Calculated properties

LAK on r²SCAN geometries run on a-Ga-Zn-O (cation ratio Ga:Zn = 1:5), Zn atom (neighbours O at 1.94, 2.03, 2.05 and 2.18 Å; nearest metal Zn at 2.94 Å; 5.17 Å from the defect) at an O vacancy holding one H (charge 0; as H on metal; the missing O was bonded to 2 Ga and 1 Zn; nearest metals Ga at 1.8 Å, Ga at 1.8 Å, Zn at 1.9 Å, Zn at 3.3 Å and Zn at 3.4 Å) (remark: not checked against measurements; a learned potential made the glass; it may ionize in a larger cell; the isotropic part lacks core polarization; this form is never the stable one in HSE06) finished: isotropic ⁶⁷Zn hyperfine coupling = 9.9 MHz, principal ⁶⁷Zn hyperfine value (smallest in size) = 9.2 MHz, principal ⁶⁷Zn hyperfine value (middle in size) = 9.4 MHz, principal ⁶⁷Zn hyperfine value (largest in size) = 11.2 MHz